LDA predicts that orthorhombic VOBr (Pmmn, orthorhombic) has a net magnetic moment of 0.67 μB per atom.

r2SCAN+D4 gives the point defect Va<sub>Te</sub><sup>0</sup> (site 5 of 6) in monoclinic InSb<sub>3</sub>Te<sub>6</sub> (Cm, monoclinic) (30-atom host supercell, chemical potentials taken from the elemental phases) (remark: doubtful: it includes the strain energy of another functional's geometry) a formation energy of 1.57 eV.

HSE06@PBE gives a free-standing 2D crystal of orthorhombic SiMoN<sub>2</sub>H<sub>4</sub> (Amm2, orthorhombic) (thickness 1 layer) a theoretical band gap of 3.07 eV.

r2SCAN gives LaScTa2O8 (Cm) (remark: doubtful: it includes the strain energy of another functional's geometry) a formation energy of -3.44 eV per atom.

PBE+D3(BJ) gives trigonal ordered SnS<sub>1.25</sub>Se<sub>0.75</sub> (P3m1, trigonal) a mean electron effective mass of 0.61 electron masses.

LDA predicts that In substituting for Zn in VZn3 (Pm-3m) (1 in 24) has a density of states within about 0.4 eV of the Fermi level of 0.452 states/eV per atom.

r2SCAN gives the (010) surface of Sb4SeTe5 (C2/m) (8.5 Å film) (remark: doubtful: it includes the strain energy of another functional's geometry) a surface energy of 0.22 J/m².

r2SCAN gives Ga substituting for Sn (site 3 of 3) in Ni2Au2In3Sn3 (P3m1) (16.7% Ga) a density of states within about 0.4 eV of the Fermi level of 0.335 states/eV per atom.